DFT results

1. monoclinic Ba2BiGa11O20 (010) surface (Cm, monoclinic): r2SCAN γ_surf 1.37 J/m2